Q: What does HSE06 give for a neutral platinum vacancy defect (next to 1 Pt and 7 Sn) in Pt3Sn4 in R-3m (28-atom supercell, Sn-rich conditions) (remark: doubtful: it includes the strain energy of another functional's geometry)?
A: The ΔE_f is 0.8 eV.